First-principles data

At the r2SCAN+rVV10 level, the reaction Hf(NMe2)4 → C8H23HfN4* + H* (by C-H scission; Hf(NMe2)4 = tetrakis(dimethylamido)hafnium) at a full inhibitor layer of thiophene (bound by thiophene → C4H4S*; 2.7 per nm²) on bare W(110) surface (lateral cell area: 1.48 nm²) shows a partial charge of the reacting C atom at the transition state from Bader analysis of 0.54 e and a partial charge of the reacting H atom at the transition state from Bader analysis of -0.28 e.
According to r2SCAN+rVV10, the reaction Ru(chd)(CO)3 → Ru(chd)(CO)2* + CO* (Ru(chd)(CO)3 = tricarbonyl(1,3-cyclohexadiene)ruthenium) at a full inhibitor layer of butanal (bound by butanal → C4H7O* + ½ H2; 3.8 per nm²) on bare Ru(0001) surface (lateral cell area: 1.57 nm²) (remark: an unconfirmed saddle) has a partial charge of the reacting C atom at the transition state from Bader analysis of 0.63 e.